Computed values

Task: estimate the PBEsol result for Hf5Nb3C8 (space group P4/mmm) (-0.75% biaxial strain in the (100) plane).
Answer: cell parameter along the c axis 18.04 Å, mass density 11.33 g/cc, mean nearest-neighbour distance 2.234 Å, shortest bond length from Nb to its first coordination sphere 2.194 Å, longest Nb bond length in the first coordination shell 2.269 Å and lattice strain Δd/d_0 of the (100) planes 0.424 %